Calculated properties

| Compound | Space group | Theory | Remark | Energy of mixing ΔE_mix (reference states: La4O and Y4O, both in space group Pm-3m) [meV per atom] |
|---|---|---|---|---|
| Y3LaO | P4/mmm, #123 | GGA-PBEsol | doubtful: the cell and its end members may not have kept one structure | -15.90 |